Calculated properties

compound & space group & case & method & remark & result \\
\hline
indium zinc oxide (amorphous, 5 In per 1 Zn) & - & O atom (neighbours In at 2.01 Å (which has 5 O), In at 2.02 Å (6 O), In at 2.08 Å (6 O); 2.73 Å from the defect) at interstitial H (charge -1; as H on metal; nearest metals In at 1.9 Å, In at 1.9 Å, In at 3.1 Å, In at 3.3 Å and Zn at 3.4 Å) & r2SCAN & such values missed their lab check; a learned potential made the glass; usually not the lowest form at this charge & C_Q(¹⁷O) 4.77 MHz; asymmetry parameter η of the electric field gradient tensor 0.07 \\
near-interface oxygen vacancy in a-HfO2/a-Al2O3 & - & 1.9 Å from interface 1 in a-Al2O3, coordinated by 3 Al & HSE06 & one site in one model; a metastable level; this method missed its lab check & E_t − E_v (+1/0), a-HfO2 3.45 eV; CTL (+1/0) depth below the a-HfO2 CBM 2.10 eV; E_t − E_v (+1/0), a-Al2O3 3.53 eV; CTL (+1/0) depth below the a-Al2O3 CBM 1.91 eV \\
Ru grown by thermal ALD on Ru(10-11) with the Ru(DMPD)2/O2/H2 sequence & - & doses: 10 Pa for 2 s then 100 Pa for 10 s then 100 Pa for 10 s, with 5 s purges, dmpd: 2,4-dimethylpentadienyl & a mean-field microkinetic model on r²SCAN+rVV10//rev-vdW-DF2 (worse than guessing on published processes) & this model missed its lab check; the model has no sink for the precursor's carbon, so any that stays limits growth; no sign that the precursor is stable; saturation is unsure, as dense layers rebuild the surface & upper bound of the ALD temperature window, 50–400 °C scan 400 °C \\
gallium zinc oxide (amorphous, 5 Ga per 1 Zn) & - & O atom (bonded to 2 Ga and 1 Zn; 2.66 Å from the defect) at an O vacancy (charge +2; the missing O was bonded to 3 Ga; nearest metals Ga at 2.2 Å, Ga at 2.5 Å, Ga at 2.6 Å, Ga at 3.1 Å and Zn at 3.1 Å) & LAK on r²SCAN geometries & such values missed their lab check; a learned potential made the glass & C_Q(¹⁷O) 4.93 MHz \\
β-Si3N4 & No. 176 & hafnium-oxygen pair (Hf_Si–O_i), spin-polarized, total moment 0 μB at charge state 0 and 1 μB at charge state -1 & r2SCAN & a lower electronic state was found; one charge is never the lowest (negative U); such values missed their lab check & E_rel (q = 0, from the q = -1 geometry) 2.00 eV; E_rel (q = -1, from the q = 0 geometry) 3.11 eV \\
polar orthorhombic (Pca21) HfO2 with Sr on 6.25% of the cation sites and Nb on 12.5% of the cation sites & - & stress-free boundary conditions, one quasirandom Hf26Nb4Sr2O64 simulation cell, whole-cell polarization switching that swaps polar and spacer layers & HSE06 on r²SCAN+rVV10 geometries & - & theoretical bandgap energy (at the transition state) 4.69 eV \\
ordered Hf0.5Zr0.5O2 & No. 7 & tantalum-oxygen pair (Ta_Hf–O_i), +1 charge state, polar o-phase, Hf and Zr ordered on alternate (001) planes, O site with O–Zr = 2.04–2.16 Å (×2) and O–Hf = 2.13 Å (×1) & r2SCAN & such values missed their lab check & initial-state O 1s core-level shift ΔE_B with respect to the perfect crystal for the atom at 0.9 Å from the defect centre 2.61 eV; initial-state O 1s core-level shift ΔE_B with respect to the perfect crystal for the atom at 1.5 Å from the defect centre 2.36 eV; initial-state O 1s core-level shift ΔE_B with respect to the perfect crystal for the atom at 1.9 Å from the defect centre 0.42 eV; initial-state O 1s core-level shift ΔE_B with respect to the perfect crystal for the atom at 2.0 Å from the defect centre 0.60 eV; initial-state O 1s core-level shift ΔE_B with respect to the perfect crystal for the atom at 2.5 Å from the defect centre 0.31 eV; initial-state O 1s core-level shift ΔE_B with respect to the perfect crystal for the atom at 2.6 Å from the defect centre 0.62 eV \\
otherwise H-terminated Ge(001)-(2×1) & - & reaction SnH3* + H* → SnH2* + H2(g) (elimination from an adsorbed fragment; the group's H leaves with the other site's H) at the two atoms of one dimer (Ge-SnH3 and Ge-H), periodic surface cell, 2.56 nm² & RPBE//r²SCAN+rVV10 & not checked against measurements & best-site reaction energy, products separated 0.64 eV \\
SiH2Cl2 adsorbed on amorphous Ta2O5 with 4.7 OH per nm² & - & coverage 0.79 per nm², reacted: split into SiH2Cl (on O) and Cl (on Ta), 1 Si-Cl bond opened & rev-vdW-DF2//r²SCAN+rVV10 & not checked against measurements; one small patch, and a learned potential made the glass; the surface is metastable, as it has a lower form; other products may be lower & reactive adsorption energy relative to the gas-phase molecule (negative = exothermic) -1.67 eV \\
Mn substituting for Si at the Σ3 (112)[1-10] symmetric tilt grain boundary in fluorite CoSi2 & - & 0.96 solute atoms per nm² & r²SCAN + Landauer transport & this method missed its lab check on pure metals' clean boundaries; what a magnetic solute adds depends strongly on the functional; may not be converged & spin-up RA product 3.43 fΩ m²; specific resistance for spin-down electrons 3.78 fΩ m² \\
As vacancy near the Al2O3/Ga-terminated GaAs(001) interface & - & depth 7.6 Å into GaAs from interface 1 (top cation-terminated GaAs(001)/Al2O3 interface), bonded to 4 Ga & HISS & one site in one model; the same calculation in HSE06 missed its lab check & Fermi level position above the GaAs VBM where the stable charge state changes between +3 and +1 0.08 eV; Fermi level position above the GaAs VBM where the stable charge state changes between +1 and -1 0.96 eV \\
quartz (SiO2) & No. 154 & aluminum-lithium pair (Al_Si–Li_i), charge -1, spin 1/2, about C1 symmetry, nucleus: O with 2 Si at 1.66 to 1.73 Å and 1 Li at 1.83 Å, 1.73 Å from the atom with the most spin & HSE06 & this charge is never the stable one & smallest-magnitude principal value of the ¹⁷O hyperfine tensor -127 MHz; principal component of A(¹⁷O) with the second-largest magnitude -129 MHz; largest-magnitude principal value of the ¹⁷O hyperfine tensor -218 MHz; core contribution to the ¹⁷O Fermi contact term 21.5 MHz \\
otherwise H-terminated Si(001)-(2×1) & - & reaction SnH3* + H* → SnH2* + H2(g) (elimination from an adsorbed fragment; the group's H leaves with the other site's H) at the two atoms of one dimer (Ge-SnH3 and Ge-H), slab area 2.36 nm² per cell & r²SCAN+rVV10 & not checked against measurements; the path ends above the lowest product, and the step's own rise may be far lower; the path's product lies well above the lowest & overall activation energy (maximum energy increase from any state to any later state, including desorption) 1.77 eV \\
the reaction Ta(CH3)3Cl2(g) + (CH3)3CNH2(g) → TaN(s) + 5/4 CH2CCH2(g) + 13/4 CH4(g) + 2 HCl(g) & - & - & optB88-vdW//rev-vdW-DF2 & this method missed its lab check, putting depositions too far uphill & reaction energy (electronic) 0.70 eV; ΔG_rxn (200 °C, each gas at 1 bar) -2.37 eV; ΔG_rxn (300 °C, each gas at 1 bar) -2.92 eV; ΔG_rxn (400 °C, each gas at 1 bar) -3.46 eV \\
amorphous In-Ga-Zn-O (In:Ga:Zn = 3:2:1) & - & Zn atom (neighbours O at 1.87, 1.91 and 2.06 Å; nearest metal Ga at 2.66 Å; 1.68 Å from the defect) at an O vacancy with one H 3.4 Å away (charge 0; as H on metal; the missing O was bonded to 1 Ga and 3 Zn; the metals nearest to the vacant site are Zn at 1.7 Å, Ga at 1.8 Å, Zn at 2.0 Å, In at 3.2 Å and Ga at 3.5 Å) & LAK on r²SCAN geometries & not checked against measurements; a learned potential made the glass; the isotropic part lacks core polarization; this form is never the stable one in HSE06 & ⁶⁷Zn isotropic hf coupling 142 MHz; zinc-67 principal hyperfine parameter A of smallest magnitude 128 MHz; intermediate-magnitude principal component of the zinc-67 hyperfine interaction 134 MHz; largest-magnitude ⁶⁷Zn A-tensor principal component 163 MHz \\
initially bare Ta(110), after adsorbing 13.0 Cl per nm² & - & reaction HCl(g) → Cl(surface) + 1/2 H2(g), 0.92 nm² cell & RPBE//r²SCAN+rVV10 & r2SCAN+rVV10 missed its lab check & average reaction energy from zero to this coverage -1.08 eV \\